Simulation summary

Calculations on decohesion at a (110) layer of tin atoms substituting for copper in Cu [#225] (Sn areal density 2.77 nm⁻², i.e. 1 per 4 in-plane primitive cells, uncharged cell, interlayer spacing 1.26 Å at the cut) with RPBE on rescaled r2SCAN geometries (remark: the same calculation in r2SCAN missed its lab check) yield a relaxed ΔW<sub>sep</sub> per Sn atom (bulk-to-surface E<sub>seg</sub>, negative if embrittling) of -1.29 eV and a relaxed (W<sub>sep</sub> − W<sub>sep</sub>,pure)/W<sub>sep</sub>,pure of -20.4 %.